DFT results

crystal & space group & system & functional & result \\
\hline
MnAu$_{2}$ intermetallic & I4/mmm & using the BeAu$_{2}$ cell parameters & DFT (PBE) & average nearest-neighbor distance 2.626 Å; average distance from the Mn site to its 8 nearest neighbors 2.626 Å \\
Mo$_{2}$SSe$_{3}$ & - & nanosheet, under an in-plane biaxial strain of +0.75% & DFT (PBEsol) & average nearest-neighbor distance 2.456 Å; out-of-plane distance between the outermost atoms 3.359 Å; shortest S nearest-neighbour distance 2.393 Å; longest S bond length in the first coordination shell 2.400 Å \\
cobalt nickel silicide CoNiSi$_{2}$ & P2$_{1}$ & [100] axis strained by -3.6%, remaining dimensions unchanged & DFT (PBEsol) & average nearest-neighbor distance 2.282 Å; shortest Ni nearest-neighbour distance 2.284 Å; longest Ni bond length in the first coordination shell 2.721 Å \\
O$_{6}$Pb$_{3}$Se & P2$_{1}$/m & using the Pb$_{3}$SO$_{6}$ cell parameters & rev-vdW-DF2 & average nearest-neighbor distance 1.969 Å \\
indium gallium selenide InGaSe$_{3}$ & P6$_{3}$/mmc & using the InGaS$_{3}$ cell parameters & DFT (PBE) & average nearest-neighbor distance 2.475 Å; average distance from the Se site to its first coordination shell 2.565 Å \\
TaNbMoSi6 & P2 & +2% uniaxial strain along [001], other dimensions held & DFT (PBEsol) & average nearest-neighbor distance 2.556 Å; shortest Si nearest-neighbour distance 2.538 Å; longest Si bond length in the first coordination shell 3.318 Å \\
Re$_{3}$S$_{4}$Se$_{4}$W & - & nanosheet & DFT-LDA & average nearest-neighbor distance 2.425 Å; out-of-plane distance between the outermost atoms 3.410 Å; a 6.274 Å; average distance from the Re site to its 6 nearest neighbors 2.454 Å \\
Mn3Ni3SbP2 & P-6 & on the lattice of Mn3Ni3AsP2 & DFT (PBE) & average nearest-neighbor distance 2.298 Å; average distance from the Sb site to its 3 nearest neighbors 2.374 Å \\
rhenium technetium boride ReTcB$_{4}$ & C2/m & +1.5% biaxial strain parallel to (001), zero out-of-plane strain & DFT (PBEsol) & average nearest-neighbor distance 1.964 Å; shortest Re nearest-neighbour distance 2.246 Å; longest Re bond length in the first coordination shell 2.275 Å \\
NbSSe$_{3}$W & P3m1 & +1% biaxial strain parallel to (0001), zero out-of-plane strain & PBE+D3(BJ) & average nearest-neighbor distance 2.529 Å; shortest Se nearest-neighbour distance 2.558 Å; longest Se bond length in the first coordination shell 2.581 Å \\
Co$_{2}$GeSi & Pmma & using the Pt$_{2}$GeSi cell parameters & DFT (PBE) & average nearest-neighbor distance 2.514 Å; average distance from the Co site to its 6 nearest neighbors 2.589 Å \\
lithium copper bromide LiCuBr$_{2}$ & - & nanosheet, uniaxial strain of -0.5% in the sheet plane, transverse to the shortest primitive vector & DFT (PBE) & average nearest-neighbor distance 2.519 Å; out-of-plane distance between the outermost atoms 2.806 Å; shortest Cu nearest-neighbour distance 2.519 Å; longest Cu bond length in the first coordination shell 2.521 Å \\
NbSe2 & - & sheet, +1% uniaxial strain along a shortest lattice vector & DFT (PBE) & average nearest-neighbor distance 2.612 Å; out-of-plane distance between the outermost atoms 3.349 Å; shortest Nb nearest-neighbour distance 2.612 Å; longest Nb bond length in the first coordination shell 2.621 Å; in-plane strain perpendicular to the loading direction -0.364 % \\
HfPtS$_{2}$Se$_{2}$ & - & nanosheet & DFT (PBEsol) & average nearest-neighbor distance 2.474 Å; out-of-plane distance between the outermost atoms 3.282 Å; a 3.627 Å; b lattice parameter 5.937 Å; average distance from the Hf site to its 6 nearest neighbors 2.607 Å \\
GePd$_{2}$Si & Pmc2$_{1}$ & shear strain of +2.25% between the [001] and [010] directions & DFT (PBE) & average nearest-neighbor distance 2.478 Å; shortest Ge nearest-neighbour distance 2.498 Å; longest Ge bond length in the first coordination shell 2.903 Å \\
gallium aluminum nitride Ga$_{5}$AlN$_{6}$ & P3m1 & -3.6% biaxial strain parallel to (10$\bar{1}$0), zero out-of-plane strain & DFT (PBE) & average nearest-neighbor distance 1.903 Å; shortest N nearest-neighbour distance 1.857 Å; longest N bond length in the first coordination shell 1.927 Å \\
potassium yttrium oxide KYO$_{2}$ & R$\bar{3}$m & using the KBiO$_{2}$ cell parameters & DFT (PBE) & average nearest-neighbor distance 2.513 Å; average distance from the Y site to its 6 nearest neighbors 2.376 Å \\
Sb$_{4}$Se$_{3}$Te$_{3}$ & Pmn2$_{1}$ & +1% biaxial strain parallel to (010), zero out-of-plane strain & PBE+D3(BJ) & average nearest-neighbor distance 2.787 Å; shortest Sb nearest-neighbour distance 2.635 Å; longest Sb bond length in the first coordination shell 3.557 Å \\
AsFTa & P3m1 & using the TaPF cell parameters & PBE+D3(BJ) & average nearest-neighbor distance 2.348 Å; average distance from the As site to its 3 nearest neighbors 2.545 Å \\
indium aluminum phosphide In$_{3}$AlP$_{4}$ & R3m & using the In$_{3}$AlAs$_{4}$ cell parameters & DFT (PBEsol) & average nearest-neighbor distance 2.558 Å; average distance from the P site to its 4 nearest neighbors 2.594 Å \\
titanium iridium silicide Ti$_{3}$IrSi$_{4}$ & Pm & +1.6% biaxial strain parallel to (001), zero out-of-plane strain & r2SCAN meta-GGA & average nearest-neighbor distance 2.512 Å; shortest Ir nearest-neighbour distance 2.508 Å; longest Ir bond length in the first coordination shell 2.702 Å \\
SSeTi & P2/m & using the HfSSe cell parameters & PBE+D3(BJ) & average nearest-neighbor distance 2.512 Å; average distance from the Ti site to its 6 nearest neighbors 2.537 Å \\
B$_{2}$GaN$_{4}$Sc & Amm2 & [010] axis strained by +1%, remaining dimensions unchanged & DFT (PBEsol) & average nearest-neighbor distance 1.723 Å; shortest B nearest-neighbour distance 1.595 Å; longest B bond length in the first coordination shell 1.721 Å \\
InGa2As2Sb & I-4m2 & +1.2% shear strain between [110] and [001] & DFT (PBEsol) & average nearest-neighbor distance 2.536 Å; shortest Sb nearest-neighbour distance 2.617 Å; longest Sb bond length in the first coordination shell 2.625 Å \\
VW2NbS8 & Pmm2 & +1.6% biaxial strain in the (010) plane, other dimensions held & PBE+D3(BJ) & average nearest-neighbor distance 2.406 Å; shortest S nearest-neighbour distance 2.376 Å; longest S bond length in the first coordination shell 2.451 Å \\
SnSi4Ge5 & I-4m2 & +1% uniaxial strain along [110], other dimensions held & DFT (PBEsol) & average nearest-neighbor distance 2.437 Å; shortest Sn nearest-neighbour distance 2.589 Å; longest Sn bond length in the first coordination shell 2.589 Å \\
HfTiCN & R3m & on the lattice of HfZrCN & DFT (PBEsol) & average nearest-neighbor distance 2.244 Å; average distance from the Ti site to its 6 nearest neighbors 2.289 Å \\
tin selenide SnSe$_{2}$ & - & nanosheet, using the SnS$_{2}$ cell parameters & DFT (PBEsol) & average nearest-neighbor distance 2.668 Å; out-of-plane distance between the outermost atoms 3.282 Å; average distance from the Se site to its 3 nearest neighbors 2.668 Å \\
molybdenum sulfide MoS$_{2}$ & - & nanosheet & DFT (PBE) & average nearest-neighbor distance 2.412 Å; out-of-plane distance between the outermost atoms 3.125 Å; a 3.183 Å; average distance from the S site to its 3 nearest neighbors 2.412 Å \\
magnesium zinc oxide Mg$_{3}$Zn$_{2}$O$_{5}$ & R$\bar{3}$m & shear strain of +2.25% between the [1$\bar{1}$00] and [11$\bar{2}$0] directions & DFT (PBEsol) & average nearest-neighbor distance 2.101 Å; shortest Mg nearest-neighbour distance 2.088 Å; longest Mg bond length in the first coordination shell 2.131 Å \\
hafnium niobium nitride Hf$_{4}$NbN$_{5}$ & I4/mmm & +4.5% biaxial strain parallel to (001), zero out-of-plane strain & DFT (PBEsol) & average nearest-neighbor distance 2.226 Å; shortest N nearest-neighbour distance 2.177 Å; longest N bond length in the first coordination shell 2.336 Å \\
CoCuAl$_{2}$ intermetallic & Fm$\bar{3}$m & using the RhCuAl$_{2}$ cell parameters & DFT (PBE) & average nearest-neighbor distance 2.604 Å; average distance from the Co site to its 8 nearest neighbors 2.604 Å \\